At the HSE06 on r2SCAN geometries level, the recoil ejection of SiH2 from the surface of (100) silicon substrate, originally bare with buckled dimers in a p(2×2) pattern, that has taken up 10.2 × 10¹⁴ H atoms cm⁻² (T = 0 K, supercell area 1.18 nm², outward normal recoil of the whole SiH2 species, with its Si atom 1.27 Å deeper than the topmost atom and 2 Si–Si bonds to the surface) (remark: the same calculation in r2SCAN missed its lab check on differences between elements' cohesive energies) shows an energy to remove a neutral SiH2 fragment to infinity without any relaxation of 5.07 eV.